Computed values

- Dy<sub>11</sub>Y<sub>5</sub>O<sub>24</sub> (dysprosium yttrium oxide) (space group P1): HSE (remark: 4f levels left out) theoretical band gap 5.53 eV
- Cd2Pd(BF4)2F6 (space group P-3): r2SCAN+rVV10 net magnetic moment 0.00 μB/atom
- AgScHf<sub>2</sub>S<sub>6</sub> (silver scandium hafnium sulfide) (space group P-31m): r2SCAN+rVV10 net magnetic moment 0.00 μB/atom
- tin(IV) pyrophosphate (space group P2<sub>1</sub>2<sub>1</sub>2<sub>1</sub>): r2SCAN+rVV10 net magnetic moment 0.00 μB/atom